DFT results

ZnBe2S3 in Fdd2, electrons / HSE06 + SOC / (S²σ/τ)_max at T = 300 K 7.5 ×10¹⁰ W/(m K² s) / (S²σ/τ)_max at T = 600 K 25 ×10¹⁰ W/(m K² s) / (S²σ/τ)_max at T = 900 K 45 ×10¹⁰ W/(m K² s)